optB88-vdW//rev-vdW-DF2 run on the reaction SiF2N(CH3)2* → N(CH3)2* + SiF2* on Si-terminated HfSi(210) (axes b < c < a) (remark: not checked against measurements) finished: reaction energy with each species adsorbed separately = 0.63 eV
rev-vdW-DF2 on r2SCAN+rVV10 geometries run on non-crystalline GeSe₂, reaction Se-Se + H2 → Se-H + H-Se of one molecule with one Se-Se bond, at one 2.41 Å bond picked for a low transition state, with the attacked Se bonded to 1 Ge and 1 Se, and the leaving Se to 1 Se and 1 Ge at an angle of 96° to the bond (remark: the same calculation in r2SCAN+rVV10 missed its lab check on reaction energies; a learned potential made the glass; other bonds change too) finished: reaction energy relative to the gas-phase molecule and the pristine glass (negative = exothermic) = 0.19 eV
r2SCAN+rVV10//rev-vdW-DF2 run on the reaction CH3* → CH2* + H* on Si-terminated tetragonal WSi2(112) precovered with 4.8 CH3 per nm², 1.24 nm² cell (remark: not checked against measurements) finished: reaction energy with each species adsorbed separately = -0.49 eV
RPBE//rev-vdW-DF2 run on cyclo[C(CH₂CH₃)(O)CHCCHCH]* + O* → cyclo[C(CH₂CH₃)(O)CHCCCH]* + OH* on Ir(100) (remark: not checked against measurements) finished: reaction energy with each species adsorbed separately = -0.13 eV
rev-vdW-DF2 run on the reaction CH2C(CH2)NH* → CH2C(CH2)N* + H* on Ni/Si-terminated NiSi(010) (axes b < a < c) (remark: not checked against measurements) finished: reaction energy with each species adsorbed separately = 0.07 eV
optB88-vdW//rev-vdW-DF2 run on the reaction Al(CH3CH(CH2)CH3)2(Me-amd)* → Al(CH3CH(CH2)CH3)2* + Me-amd* on Al-terminated Ni2Al3(10-11), Me-amd: N,N'-dimethylacetamidinate (remark: this method puts whole depositions too far uphill) finished: reaction energy with each species adsorbed separately = -0.19 eV
optB88-vdW//rev-vdW-DF2 run on reaction SiH4* → SiH3* + H* on Si-terminated MnP-type RhSi(011) (axes b < a < c) precovered with 4.4 CH2CHCH2 per nm², lateral cell area: 1.58 nm² (remark: not checked against measurements) finished: reaction energy with each species adsorbed separately = -0.62 eV
rev-vdW-DF2 run on reaction AlBr* → Al* + Br* on Al-terminated D023-ZrAl3(110) (remark: this method puts whole depositions too far uphill) finished: reaction energy with each species adsorbed separately = -0.38 eV